A Zn atom (neighbours O at 1.87, 1.90 and 1.93 Å; nearest metal In at 2.99 Å; 1.94 Å from the defect) at an O vacancy (charge +2; the missing O was bonded to 1 In and 3 Zn; nearest metals Zn at 1.9 Å, Zn at 2.1 Å, In at 2.6 Å, Zn at 2.9 Å and Ga at 3.3 Å) in InGaZnO4 quenched into the amorphous state at 270 K ps⁻¹ was studied in r2SCAN (remark: not checked against measurements; a learned potential made the glass; includes a lasting rearrangement of the glass; without the cell's charged background, about 0.2 eV higher per unit of positive charge; with the core hole its sign may differ), where its initial-state Zn 1s binding-energy shift (relative to its element's mean in the defect-free film) equals 0.62 eV and its initial-state Zn 1s binding-energy shift (relative to the same atom without the defect) equals 0.81 eV.